Computed values

We ran B2GP-PLYP-D3(BJ)//ωB97X-D3(BJ) on the electron-induced dipolar dissociation of gaseous SiF2Br2 into F⁻ and SiFBr2⁺ (remark: not checked against measurements) and found that its thermochemical threshold energy at 0 K is 11.07 eV.
When the reaction LaI2* + F* + HI(g) → LaI3* + HF(g) at a top La atom (originally bonded to 9 F) on (0001) surface of LaF3 (lateral cell area of 1.33 nm²) is calculated with HSE06-D3(BJ)//r2SCAN+rVV10 (remark: not checked against measurements), the reaction energy of the ligand's uptake is -0.37 eV.
When the gas-phase dissociative ionization e⁻ + SeCl(NMe2) → SeCl⁺ + NMe2 + 2 e⁻ is calculated with r2SCAN-D4//ωB97X-D3(BJ) (remark: not checked against measurements), the thermochemical threshold energy at 0 K is 11.42 eV.
When an ordered monolayer of the sulfonic acid C8H18O3S (R-SO3H → RSO3* + H*, R = octyl, H* on a surface anion) on bare monoclinic HfO2(001) is calculated with optB88-vdW on rev-vdW-DF2 geometries (remark: this kind of calculation missed its lab check; at one density or more, includes a rearrangement of the surface), the packing density with the lowest energy per molecule (out of 2.53 and 3.79) is 2.53 molecules/nm².
When Cl-atom loss on electron ionization of gaseous SiH2FCl (products: SiH2F⁺ + Cl + 2 e⁻) is calculated with CCSD(T)//ωB97X-D3(BJ) (remark: not checked against measurements), the thermochemical threshold energy at 0 K is 12.93 eV.
We ran LAK on titanium oxide (Ti3O) (No. 163) (r2SCAN-relaxed structure) and found that its mean Fermi velocity is 1.67 ×10⁵ m/s.
We ran B2GP-PLYP-D3(BJ)//ωB97X-D3(BJ) on the gas-phase dissociative electron attachment e⁻ + SeEtF → SeEt + F⁻ (remark: not checked against measurements) and found that its thermochemical threshold energy at 0 K is 0.06 eV.
We ran r²SCAN on the (50-51) twin boundary in WC-type MoP (remark: a lower structure may exist; may depend on the cell's size) and found that its shortest Mo-Mo distance is 2.85 Å, its shortest Mo-P distance is 2.31 Å and its shortest P-P distance is 2.58 Å.